Calculated properties

r2SCAN+D3(BJ) run on trigonal ordered PtSe1.5Te0.5 (space group P3m1) (remark: without LO-TO splitting) finished: highest zone-center phonon = 222 cm-1